When Ta6FeRu (Amm2) (1 + 1 superlattice) is calculated with DFT (r2SCAN), the density of states within about 0.4 eV of the Fermi level is 0.631 states/eV per atom. When the Hf-Zr-Pt-Pd compound Hf3Zr3PtPd (R-3) (2 + 2 superlattice) is calculated with HSE12s, the theoretical band gap is 0.00 eV. We ran mBEEF on the Fe-Pd-Pt-Ni compound Fe3Pd2Pt2Ni (I4mm) (1 + 1 superlattice) and found that its net moment is 1.48 μB/atom. When the Mo-W-Al compound MoWAl10 (P312) (1 + 1 superlattice) is calculated with AM05 (remark: doubtful: it includes the strain energy of another functional's geometry), the energy of formation is -0.20 eV/atom. We ran DFT (r2SCAN) on YTaIr2Sb2 (Pmn21) and found that its energy of formation is -0.89 eV/atom. We ran HLE17 on Fe6ScAlN (P4/mmm) (2 + 2 superlattice) and found that its density of states within about 0.4 eV of the Fermi level is 0.775 states/eV per atom, its spin polarisation near the Fermi level is -65.02 % and its largest spin moment on one atom is 2.539 μB. We ran PET-OMat-S (machine-learned potential) on chalcopyrite ZnSiSb2 and found that its shear modulus (Hill average) is 30.97 GPa, its Young's modulus (Hill average) is 76.89 GPa, its elastic constant C11 is 78.08 GPa, its elastic constant C12 is 34.56 GPa, its elastic constant C13 is 35.61 GPa and its elastic constant C33 is 78.51 GPa. When the Li-Ru-Ni-Ga compound LiRuNiGa (F-43m) is calculated with hybrid DFT (HSE06), the theoretical band gap is 0.00 eV. We ran MS0 on NbMoW6 (Pmmn) (2 + 2 superlattice) (remark: doubtful: it includes the strain energy of another functional's geometry) and found that its energy of formation is -0.04 eV/atom. When the Pt-Mg-In compound Pt3Mg2In (P4/mmm) is calculated with DFT (r2SCAN), the density is 12.70 g/cm³, the mean distance to the nearest neighbour is 2.768 Å, the lattice constant a is 3.324 Å, the lattice constant c is 8.864 Å and the mean distance from Pt to its 8 nearest neighbours is 2.776 Å. We ran PET-MAD-S 1.6 (machine-learned potential) on In4SeS (R-3m) (2 + 2 superlattice) and found that its volume is 26.9 Å³/atom. When SrAuSn2 (Cmcm) is calculated with PET-OMAD-S (machine-learned potential), the energy of formation is -0.59 eV/atom. When the Pt-Cu-Ag compound Pt2Cu3Ag3 (R-3m) (2 + 2 superlattice) is calculated with DFT (PBEsol), the volume is 14.3 Å³/atom. When manganese nickel selenide (MnNiSe2) (P-4m2) is calculated with rev-vdW-DF2, the energy of formation is -0.32 eV/atom. When ZrTa3Sn2 (Fmm2) is calculated with DFT (PBEsol), the energy of formation is 0.06 eV/atom. When gold copper silver sulfide (AuCuAgS2) (P4/mmm) (1 + 1 superlattice) is calculated with AM05 (remark: doubtful: it includes the strain energy of another functional's geometry), the energy of formation is 0.07 eV/atom. When Y2Si3Ge3 (C2/m) (2 + 2 superlattice) is calculated with hybrid DFT (HSE06), the density of states within about 0.4 eV of the Fermi level is 0.280 states/eV per atom. We ran GFN1-xTB (tight binding) on TiSeS (R-3m) (4 + 4 superlattice) and found that its density of states within about 0.4 eV of the Fermi level is 1.594 states/eV per atom. We ran EV93 on ZnInAsSe (R3m) and found that its mean electron mass is 0.08 m_e. We ran DFT (PBEsol) on the Nb-Ag compound Nb5Ag (Cmmm) and found that its density of states within about 0.4 eV of the Fermi level is 0.948 states/eV per atom. When the Sc-Hf-Zr compound Sc6HfZr (Pm) (1 + 1 superlattice) is calculated with DFT (r2SCAN), the density is 4.615 g/cm³, the mean distance to the nearest neighbour is 3.145 Å, the lattice constant a is 7.681 Å, the lattice constant b is 3.282 Å, the lattice constant c is 7.743 Å and the β of the conventional cell is 96.06 °. We ran DFT (r2SCAN) on Zr2CuAs2 (P63/mmc) and found that its lattice constant a is 3.960 Å, its lattice constant c is 13.24 Å, its density is 7.310 g/cm³, its mean distance to the nearest neighbour is 2.534 Å and its mean distance from As to its 3 nearest neighbours is 2.493 Å. When CrRh3Zn2 (P4/mmm) is calculated with DFT (PBEsol) (remark: doubtful), the density of states within about 0.4 eV of the Fermi level is 0.788 states/eV per atom. When Nb4Se3S3 (Pm) (1 + 1 superlattice) is calculated with r2SCAN+D3(BJ), the theoretical band gap is 0.00 eV.